Task: estimate the DFT-r2SCAN result for an O atom (bonded to 1 In, 1 Ga and 2 Zn; 2.76 Å from the defect) at interstitial H (charge -1; as H on metal; nearest metals Zn at 1.6 Å, Zn at 1.7 Å, Ga at 2.8 Å, Zn at 3.3 Å and Ga at 3.3 Å) in amorphous multicomponent oxide with In, Ga and Zn cations in a mole ratio of 2:1:2 (remark: such values missed their lab check; a learned potential made the glass; usually not the lowest form at this charge).
Answer: ¹⁷O QCC (C_Q) 3.11 MHz and quadrupolar asymmetry parameter η_Q 0.82

Task: estimate the LAK on r²SCAN geometries result for an O atom (bonded to 1 In, 1 Ga and 1 Zn; 2.11 Å from the defect) at interstitial H (charge +1; as a hydroxyl; nearest metals Ga at 2.4 Å, Zn at 2.4 Å, Zn at 2.6 Å, Zn at 2.9 Å and Zn at 3.2 Å) in amorphous InGaZnO4 quenched at 270 K/ps (remark: such values missed their lab check; a learned potential made the glass).
Answer: ¹⁷O QCC (C_Q) -3.66 MHz

Task: estimate the LAK on r²SCAN geometries result for an O atom (bonded to 1 Ga and 3 Zn; 3.96 Å from the defect) at interstitial H (charge -1; as a hydroxyl; nearest metals Zn at 2.4 Å, Ga at 2.4 Å, Zn at 2.4 Å, Zn at 2.7 Å and Zn at 2.7 Å) in amorphous Ga-Zn mixed oxide with a molar Ga-to-Zn ratio of 1:2 (remark: such values missed their lab check; a learned potential made the glass; metals trap two of the electrons, and in HSE06 such forms are almost never as stable as charge +1).
Answer: ¹⁷O QCC (C_Q) 2.22 MHz

Q: What does DFT-r2SCAN give for an O atom (bonded to 1 In, 1 Ga and 1 Zn; 3.01 Å from the defect) at an O vacancy holding one H (charge -1; as H on metal; the missing O was bonded to 2 Ga and 1 Zn; nearest metals In at 1.8 Å, Zn at 2.1 Å, Ga at 2.7 Å, In at 3.0 Å and Ga at 3.1 Å) in amorphous multicomponent oxide with In, Ga and Zn cations in a mole ratio of 1:1:2 (remark: such values missed their lab check; a learned potential made the glass; it may ionize in a larger cell; metals trap two of the electrons, and in HSE06 such forms are almost never as stable as charge +1)?
A: The ¹⁷O QCC (C_Q) is 4.20 MHz and the quadrupolar asymmetry parameter η_Q is 0.64.

Q: What does DFT-r2SCAN give for an O atom (bonded to 3 In and 1 Zn; 2.76 Å from the defect) at interstitial H (charge -1; as a hydroxyl; nearest metals In at 2.5 Å, In at 2.7 Å, Zn at 2.7 Å, In at 2.8 Å and Ga at 3.0 Å) in amorphous multicomponent oxide with In, Ga and Zn cations in a mole ratio of 2:1:1 (remark: such values missed their lab check; a learned potential made the glass; metals trap two of the electrons, and in HSE06 such forms are almost never as stable as charge +1; includes a lasting rearrangement of the glass)?
A: The ¹⁷O QCC (C_Q) is 3.22 MHz and the quadrupolar asymmetry parameter η_Q is 0.17.

Q: What does LAK on r²SCAN geometries give for an O atom (bonded to 4 In; 2.47 Å from the defect) at an O vacancy (charge +2; the missing O was bonded to 3 In and 1 Zn; nearest metals In at 2.5 Å, In at 2.5 Å, In at 2.6 Å, Zn at 2.7 Å and In at 3.3 Å) in amorphous multicomponent oxide with In, Ga and Zn cations in a mole ratio of 10:1:1 (remark: such values missed their lab check; a learned potential made the glass)?
A: The ¹⁷O QCC (C_Q) is 2.57 MHz.

Q: What does DFT-r2SCAN give for an O atom (of a hydroxyl; neighbours Zn at 2.00 Å (which has 4 O), In at 2.21 Å (5 O), In at 2.27 Å (6 O); H at 0.971 Å; 0.97 Å from the defect) at interstitial H (charge +1; as a hydroxyl; nearest metals Zn at 2.2 Å, Ga at 2.5 Å, In at 2.6 Å, In at 2.9 Å and In at 2.9 Å) in amorphous multicomponent oxide with In, Ga and Zn cations in a mole ratio of 3:1:2 (remark: such values missed their lab check; a learned potential made the glass)?
A: The ¹⁷O QCC (C_Q) is -6.58 MHz and the quadrupolar asymmetry parameter η_Q is 0.08.